Simulation summary

| crystal | symmetry | case | functional | remark | result |
|---|---|---|---|---|---|
| LaZnSi (100) surface | I$\bar{4}$m2, no. 119 | 6.3 Å thick layer | LDA | - | electronic DOS in a window of about ±0.2 eV centered on the Fermi energy 0.854 states/eV per atom |
| IrSiTe (001) surface | P2$_1$/c, no. 14 | 14.5 Å thick layer | LAK | - | WF 4.53 eV |
| KCeSe$_4$ (100) surface | P4/nbm, no. 125 | 6.3 Å thick layer | r²SCAN | - | electron affinity χ 3.78 eV |
| YCuO3 | Pbcm | N substituting for O (next to 2 Cu), 1 in 24 | LDA | doubtful: it includes the strain energy of another functional's geometry | substitution energy E$_{sub}$ 4.02 eV |
| NiTe$_2$V$_2$O$_{10}$ | P$\bar{1}$, no. 2 | neutral vacancy on the O sublattice (next to 1 Te and 2 V), 30-atom simulation cell | r²SCAN | - | total spin moment per cell 4 μ_B; maximum site-projected spin moment 1.646 μ_B |
| NaLiSeO$_4$ | I$\bar{4}$, no. 82 | N substituting for O, 6.25% N substitution | HSE06 | - | a 5.253 angstrom; unit-cell parameter c 7.728 angstrom; average nearest-neighbor distance at the doped site 1.738 angstrom; relative variation of the volume per atom 1.247 % |
| strontium arsenide | P$\bar{3}$m1, no. 164 | Ge substituting for As, site fraction 1/12 | HSE06 | - | computed electronic gap between occupied and empty levels 0.446 eV; total spin moment per cell 1 μ_B; maximum site-projected spin moment 0.241 μ_B |
| δ′-NbN | P63/mmc | Re substituting for Nb, 1 in 18 | PBEsol | - | electronic DOS in a window of about ±0.4 eV centered on the Fermi energy 0.205 states/eV per atom |
| Hf2TaS2Se4 | P3m1 | neutral Ta vacancy, 36-atom cell | HISS | - | electronic DOS in a window of about ±0.4 eV centered on the Fermi energy 0.118 states/eV per atom |
| ilmenite nickel titanate | R$\bar{3}$, no. 148 | Al substituting for Ti, site fraction 1/8 | sX-LDA | not the ground state | computed largest gap near E$_F$ 4.292 eV; computed electronic gap between occupied and empty levels 0.028 eV; total spin moment per cell 15 μ_B; maximum site-projected spin moment 1.808 μ_B |
| TiCoAl$_2$ | P4/mmm, no. 123 | neutral vacancy on the Al sublattice, 32-atom simulation cell | r²SCAN | - | average outward displacement of the defect's nearest neighbors -0.012 angstrom; max. displacement of host atoms 0.038 angstrom |
| cubic perovskite BaMoO$_3$ | Pm$\bar{3}$m, no. 221 | - | HSE12 | - | electronic DOS in a window of about ±0.4 eV centered on the Fermi energy 0.292 states/eV per atom |